Simulation summary

TASK predicts that Ba3ZnSe4 [R-3c] (+1.6% [0001] uniaxial strain, lateral dimensions fixed) has a calculated direct band gap of 3.249 eV.